First-principles data

Calculations on an O atom (bonded to 2 Ga and 1 Zn; 3.11 Å from the defect) at interstitial H (charge +1; as a hydroxyl; nearest metals Ga at 2.4 Å, In at 2.6 Å, Zn at 3.2 Å, Zn at 3.4 Å and Ga at 3.8 Å) in amorphous InGaZnO4 of low density (5.24 g/cm³) with r²SCAN (remark: such values missed their lab check; a learned potential made the glass; the structure isn't a minimum in HSE06; the sign means little, as η is near 1) yield a NQCC C_Q for ¹⁷O of 5.03 MHz and an asymmetry η_Q of the quadrupole coupling tensor of 0.91.
Calculations on the reaction HfCpCl3 → Hf(C5H5)Cl2* + Cl* (HfCpCl3 = trichloro(cyclopentadienyl)hafnium) on a-HfO2 slab with 6.7 surface OH per nm² (1.19 nm² cell) with r²SCAN+rVV10 (remark: one patch of a glass that a learned potential made) yield a Hf–O separation at the saddle point for the bond that forms of 2.07 angstrom, a Cl–Hf separation at the saddle point for the bond that forms of 2.87 angstrom, a d_TS(Hf–Cl) of the bond cleaved in the reaction of 3.63 angstrom and a lower limit on the imaginary-mode wavenumber at the TS of 68 cm^-1.
Calculations on an O atom (in C5H2F6O2; bonded to H and C; donating an H bond to O) of reacted hexafluoroacetylacetone (enol) (turned into C6H5F6O2 (with CH3 from the slab, on Si)) on (101)-oriented α-cristobalite SiO2 with surface concentrations of 2.4 × 10¹⁴ OSi(CH3)3/cm² and 2.4 × 10¹⁴ OH/cm² (coverage 0.61 per nm²) with r²SCAN+rVV10 (remark: one of several forms of this termination; other products may be lower) yield a bonded O–H distance of 0.98 angstrom, a bonded O–C distance of 1.34 angstrom, a d(H···O) of the donated H-bond of 1.79 angstrom and a height along the surface normal, measured from the adsorbate-free slab's topmost heavy atom of 1.9 angstrom.
With RPBE on r²SCAN geometries, we obtain for a Sn dopant on a W site (SnW) in tungsten silicide in I4/mmm (remark: not checked against measurements; may not be converged with the cell's size) a Sn impurity formation energy, referenced to bulk Sn and bulk W of 5.86 eV.
With rev-vdW-DF2, we obtain for the reaction NH3* + O* → NH2* + OH* on Mo(321) (remark: this method missed its lab check; a lower minimum lies just before the saddle) a reaction barrier referenced to the separately adsorbed reactants of 0.64 eV.
Calculations on the ligand-dissociation step Ru(cyclo[C(CH2)CHCHCHCH])* ⟶ Ru* + cyclo[C(CH2)CHCHCHCH]* at the Ru(0001) surface with harmonic transition-state theory on rev-vdW-DF2 (remark: this method missed its lab check on barriers; DFT didn't follow the whole path) yield a log10(k_1/s⁻¹), forward step, T = 200 °C of 8.4, a log10(k_1/s⁻¹), forward step, T = 300 °C of 9.2, a log10(k_1/s⁻¹), forward step, T = 400 °C of 9.7 and a log10 of the backward rate constant in site⁻¹ s⁻¹ at 300 °C and unit coverages of 5.0.
With ωB97M-V/SMD//B3LYP-D4 with no outer waters, we obtain for [RuO(H2O)5]²⁺(aq) (octahedral, triplet) an E_HOMO of -9.931 eV, an energy of the lowest unoccupied molecular orbital (which may be diffuse) of -0.830 eV, a solvation energy ΔE_solv in implicit solvent of -1058.1 kJ mol⁻¹ and an electric dipole moment with respect to the center of mass of 15.34 D.
Calculations on tetragonal (P42/nmc) HfO2 with La on 12.5% of the cation sites and compensating vacancies on 3.12% of the O sites, with the dopants clustered on neighbouring sites (stress-free, Hf28La4O62 cell) with r²SCAN+rVV10 (remark: not checked against measurements; the tetragonal cell is distorted, and is tetragonal only on average) yield a B_H of 218 GPa and a shear modulus G (VRH) of 83 GPa.